First-principles data

Crystal & Space group & System & Functional & Result \\
\hline
NbPt9Zn2 & #123 & neutral platinum-site vacancy (site 3 of 4), 24-atom simulation cell & r2SCAN meta-GGA & mean outward shift of the defect site's first shell of neighbours -0.025 Å; largest shift of a host atom 0.054 Å \\
ordered Ba0.25Ca0.75Se & #74 & - & SOGGA & formation energy -1.93 eV per atom \\
MnAu8Cu2 & #12 & - & PBEsol+DMFT & theoretical band gap 0.00 eV \\
Ni4CuSn & #12 & - & r2SCAN meta-GGA & formation energy -0.02 eV per atom \\